crystal, symmetry, system, method, CBM effective mass [m_e]
In2PbZnCl6, #148, -, GGA-PBEsol, 0.46
tellurite (TeO2), -, -1.6% uniaxial strain parallel to [001], rev-vdW-DF2, 0.48